NdMg$_{3}$Pt$_{2}$ in P6/mmm by DFT-r2SCAN -> weight gain in the first step of magnesium uptake 4.0 %
CsY$_{3}$ThCoNi$_{2}$C$_{9}$ in Pmn2$_{1}$ by DFT-r2SCAN -> weight gain in the first step of magnesium uptake 38.9 %
KY$_{3}$ThCoNi$_{2}$C$_{9}$ in Pmn2$_{1}$ by DFT-r2SCAN -> weight gain in the first step of magnesium uptake 43.4 %
Ba$_{4}$As$_{2}$Br in I$\bar{4}$2d by r2SCAN+rVV10 -> weight gain in the first step of magnesium uptake 3.1 %
Hf$_{10}$NiSnSb$_{4}$ in I422 by DFT-r2SCAN -> weight gain in the first step of magnesium uptake 1.5 %